crystal & space group & functional & result \\
\hline
Ti4V3Co5 & Amm2 & r2SCAN meta-GGA & net spin moment 0.0 μB/atom \\
TiV3Ru4 & Pmmm & r2SCAN meta-GGA & average Ti Bader charge 1.45 e; average V Bader charge 1.11 e; average Ru Bader charge -1.19 e \\
Sr5OSe4 & I4 & r²SCAN+rVV10 & stiffness coefficient c16 -7.5 GPa \\
Ca4SnSb & P4/mmm & r2SCAN meta-GGA & interband ε2 at 3 eV 11; interband ε2 at 5 eV 5.7 \\
Ca2SbO2Se2 & C2/m & r2SCAN meta-GGA & D(EF) with spin-orbit interaction 0.20 per eV per atom \\
C10H4Fe2O7S & P-1 & r²SCAN + spin-orbit coupling & valence-band spin-splitting energy 0.00 meV; valence-band spin-splitting strength αv 0.00 eV Å; spin splitting of the conduction band 0.00 meV; spin-splitting coefficient αCB 0.00 eV Å \\
Mn3Sb2 & R-3m & r2SCAN meta-GGA & first-neighbor distance r(Mn–Sb) 2.78 angstrom \\
LaNi2Si2N & I4/mmm & r2SCAN meta-GGA & absorption cross section per unit volume of a small sphere in water from 400 to 700 nm 18 μm²/μm³; absorption cross section per unit volume of a small sphere in water from 700 to 1350 nm 12 μm²/μm³ \\
Sr2Rh4ZnSn3 & P-4m2 & r2SCAN meta-GGA & magnitude of e²qQ/h at the Zn site 6.08 MHz; highest zero-field quadrupole resonance frequency of the Zn nuclei 1.82 MHz \\
WAl & Fd-3m & r2SCAN meta-GGA & ħω_p (intraband, unscreened) 3.08 eV; ħω of the lowest plasmon 20.86 eV; plasmonic quality factor −ε1/ε2 at 633 nm 0.17; percentage of solar radiation absorbed by an opaque slab 43 %; light transmittance τv of a 10 nm layer 23 %; ⟨ε2^inter⟩ (800–2500 nm) 42 \\
K2NaMnF6 & I4/mmm & r²SCAN+U shifted to the HSE06 gap & n⊥c (λ = 589 nm) 1.48; nc(589 nm) 1.42 \\
LiAuCl4 & C2/c & r²SCAN + spin-orbit coupling & valence-band spin-splitting energy 0.00 meV; valence-band spin-splitting strength αv 0.00 eV Å; spin splitting of the conduction band 0.00 meV; spin-splitting coefficient αCB 0.00 eV Å \\
Pb3(B3O7)(NO3) & Pnma & r2SCAN meta-GGA & electric field gradient Vzz at N -0.53 ×10²¹ V/m²; electric field gradient asymmetry η at the nitrogen nucleus 0.57; magnitude of e²qQ/h at the N site 0.260 MHz; highest zero-field quadrupole resonance frequency of the N nuclei 0.232 MHz \\
AgAuBr2 & C2/m & r²SCAN + spin-orbit coupling & valence-band spin-splitting energy 0.00 meV; valence-band spin-splitting strength αv 0.00 eV Å; spin splitting of the conduction band 0.00 meV; spin-splitting coefficient αCB 0.00 eV Å \\
Hf2Ti4C3S3 & C2/c & r2SCAN meta-GGA & first-neighbor distance r(Ti–C) 2.16 angstrom; first-neighbor distance r(Hf–C) 2.23 angstrom; first-neighbor distance r(Ti–S) 2.56 angstrom \\
Ti2V3Mo4 & P-3m1 & r2SCAN meta-GGA & absorption cross section per unit volume of a small sphere in water from 400 to 700 nm 11 μm²/μm³; absorption cross section per unit volume of a small sphere in water from 700 to 1350 nm 4.0 μm²/μm³ \\
HgPdBr6 & C2/m & r²SCAN+rVV10 & energy above the ground-state hull 55 meV per atom; cohesive energy 2.08 eV atom⁻¹; calculated density 5.84 g/cm³; formation energy with SOC -0.322 eV atom⁻¹ \\
Ba2GaSnN & P2_1/m & HSE06 hybrid DFT & computed lowest direct bandgap 0.64 eV; computed band gap including spin-orbit coupling 0.10 eV; computed smallest direct gap including spin–orbit coupling (SOC) 0.64 eV \\
TiRhPt & P6_3/mmc & r2SCAN meta-GGA & ⟨ε2^inter⟩ (800–2500 nm) 30 \\
NH4C2HO4 & P21/c & HSE06 hybrid DFT & computed energy band gap 4.8 eV \\
K2TcBr2F4 & C2/m & r2SCAN meta-GGA & magnitude of e²qQ/h at the Tc site 39.7 MHz; highest zero-field quadrupole resonance frequency of the Tc nuclei 6.60 MHz; electric field gradient Vzz at Br 32.0 ×10²¹ V/m²; electric field gradient asymmetry η at the bromine nucleus 0.02; magnitude of e²qQ/h at the Br site 239 MHz; highest zero-field quadrupole resonance frequency of the Br nuclei 119 MHz \\
KMgAsSe3 & P2_1/m & r²SCAN+rVV10 & mean atomic volume 28 Å3/atom \\
Ba2Ga7Ge & P-4m2 & r2SCAN meta-GGA & bulk modulus K 54 GPa \\
Ir2Al3 & P-3m1 & r2SCAN meta-GGA & interband ε2 at 3 eV 8.0; interband ε2 at 5 eV 6.8 \\
MgCrSnCl6 & Cc & r²SCAN+U+rVV10 & energy above the ground-state hull 34 meV per atom; calculated density 3.06 g/cm³; formation energy with SOC -1.510 eV atom⁻¹ \\
RbBaBr3 & Pnma & r²SCAN+rVV10 shifted to the HSE06 gap & real part of the refractive index for E ∥ a at 589 nm 1.76; index of refraction for b-polarized light (589 nm) 1.77; nc(589 nm) 1.77 \\
YSc3Te6 & P2_1/m & r²SCAN+rVV10 & energy above the ground-state hull 42 meV per atom; cohesive energy 4.66 eV atom⁻¹; calculated density 5.67 g/cm³; formation energy with SOC -1.452 eV atom⁻¹ \\
MgZrRuPt & F-43m & r2SCAN meta-GGA & optical reflectivity R at 450 nm 45 %; optical reflectivity R at 550 nm 47 %; optical reflectivity R at 633 nm 48 %; optical reflectivity R at 650 nm 46 % \\
TiS & I4_1md & r2SCAN meta-GGA & Ti 3d partial density of states at the Fermi level per eV per Ti atom 0.095; S 3p partial density of states at the Fermi level per eV per S atom 0.003 \\
Mn5Ni8Sn3 & R-3m & r2SCAN meta-GGA & Mn 3d orbital occupancy per atom 5.6; mean energy of the filled manganese 3d states measured from the Fermi level -3.06 eV; Ni 3d orbital occupancy per atom 8.9; mean energy of the filled nickel 3d states measured from the Fermi level -2.24 eV; Sn 5s orbital occupancy per atom 1.4; mean energy of the filled tin 5s states measured from the Fermi level -8.89 eV \\
Mg3Ag7Ga2 & I4/mmm & r2SCAN meta-GGA & interband ε2 at 3 eV 11; interband ε2 at 5 eV 2.8 \\
SrMgAu2Zn & I-4m2 & r2SCAN meta-GGA & optical reflectivity R at 450 nm 69 %; optical reflectivity R at 550 nm 66 %; optical reflectivity R at 633 nm 72 %; optical reflectivity R at 650 nm 75 % \\